Simulation summary

gas-phase reaction Ge(tBu)4 → GeH(tBu)3 + Me2C=CH2 by PBE0-D3(BJ) (remark: not checked against measurements) → reaction enthalpy at 298 K 61.6 kJ/mol, reaction entropy at 298 K and 1 bar 221 J/(mol K)
amorphous Ga-Zn oxide (Ga:Zn = 1:1), Ga atom (bonded to 4 O; 3.11 Å from the defect) at an O vacancy holding one H (charge +1; as H on metal; the missing O was bonded to 2 Ga and 1 Zn; nearest metals Zn at 1.9 Å, Ga at 2.1 Å, Ga at 2.2 Å, Ga at 3.2 Å and Zn at 3.2 Å) by r2SCAN meta-GGA (remark: such values missed their lab check; a learned potential made the glass) → quadrupole coupling C_Q of ⁷¹Ga 18.0 MHz, field-gradient asymmetry η 0.78
Yb-doped tetragonal (P42/nmc) ZrO2 with Yb on 12.5% of cation sites and compensating vacancies on 3.12% of O sites, no applied stress, one SQS realization with cell contents Zr28Yb4O62 by DFT-LDA (remark: the same calculation in r2SCAN+rVV10 missed its lab check) → mean static permittivity (at fixed strain) 32.6, lowest principal static permittivity (at fixed strain) 26.7, middle principal static permittivity (at fixed strain) 34.1, highest principal static permittivity (at fixed strain) 36.8
amorphous In-Ga oxide (In:Ga = 3:1), In atom (bonded to 7 O; to 6 O without the defect; 2.66 Å from the defect) at interstitial H (charge +1; as a hydroxyl; nearest metals In at 2.6 Å, In at 2.7 Å, In at 2.8 Å, Ga at 2.9 Å and In at 3.5 Å) by r2SCAN meta-GGA (remark: such values missed their lab check, which had only other elements; a learned potential made the glass) → quadrupole coupling C_Q of ¹¹⁵In 242 MHz, field-gradient asymmetry η 0.45
reaction MoO2Br2* + Si* → MoO2Br* + SiBr* on Si-terminated tetragonal MoSi2(112) precovered with 12.1 O per nm², A = 1.24 nm² by harmonic transition-state theory on optB88-vdW//rev-vdW-DF2 (remark: the same calculation in rev-vdW-DF2 missed its lab check on clean surfaces' barriers; the surface itself rearranges; the layer has a lower arrangement that the search missed; the barrier may be too high, as the path starts above the reactants' lowest state; the saddle has no imaginary mode on a rigid slab; the layer rearranges into a higher form than its reference, and a lower one may exist; may include a further rebuilding of the surface) → log10 of the backward rate constant in s⁻¹ (300 °C, per site at unit coverages) -18.2
substitutional Mn atom in the top layer of Mo(110) by r2SCAN+rVV10 on rescaled rev-vdW-DF2 geometries (remark: the same calculation in rev-vdW-DF2 missed its lab check on pure metals) → substitution energy (Mn taken from a free Mn atom, Mo returned to solid Mo) -3.69 eV, segregation energy (from the like site 4.4 Å deep, negative if this site is favored) -0.63 eV
gas-phase dipolar dissociation e⁻ + SiH2(OH2) → SiH2⁻ + H2O⁺ + e⁻ by CCSD(T)//ωB97X-D3(BJ) (remark: not checked against measurements) → thermochemical threshold energy at 0 K 12.00 eV
L12 Pd3Sc (Pm-3m, cubic), monocrystalline with (110) top facet, current flow along [001], zero surface specularity by r2SCAN + a Boltzmann size-effect model (remark: not checked against measurements; its bulk resistivity comes from a calculation that missed its lab check) → thin-film resistivity at 295 K (5 nm thick) 18.4 μΩ cm, thin-film resistivity at 295 K (10 nm thick) 14.9 μΩ cm, thin-film resistivity at 295 K (20 nm thick) 13.0 μΩ cm